First-principles data

We ran MACE-MPA-0 (machine-learned potential) on germanium-site bismuth in HfTi2GeO8 (Pmm2, no. 25) (1 out of 4) and found that its substitution energy is 2.02 eV.
We ran DFT-r2SCAN on Zn substituting for Al (site 2 of 3) in Y2AgAl8 (Cmmm) (1 in 24) and found that its substitution energy is 0.00 eV.
When germanium-site gallium (site 3 of 3) in Ge3Si (Pmma, no. 51) (1 out of 24) is calculated with DFT-r2SCAN, the lattice constant a is 3.975 Å, the lattice constant b is 3.946 Å, the lattice constant c is 11.27 Å, the mean distance from the doped site to its 4 nearest neighbours is 2.420 Å and the change in volume per atom is 0.192 %.
When InAlO3(11-20) surface (R3c, no. 161) (film thickness 5.1 Å) is calculated with r2SCAN+D3(BJ)-ATM, the theoretical smallest direct gap is 2.226 eV.